With r2SCAN+rVV10 on rescaled r2SCAN geometries, we obtain for Cl_i in tantalum diboride (P6/mmm) (under 1 bar of Cl2, if no compound forms) (remark: not checked against measurements; the real crystal is probably full of vacancies, unlike this ideal one; the small cell strains the interstitial, raising its energy) a log10 of the chlorine solubility (atoms per host atom) at 100 °C of -154.9, a log10 of the chlorine solubility (atoms per host atom) at 400 °C of -88.1 and a log10 of the chlorine solubility (atoms per host atom) at 800 °C of -57.2.